Simulation summary

1. trigonal TiWC (P3m1): GGA-PBEsol (remark: doubtful) bulk resistivity at room temperature 66.6 μΩ-cm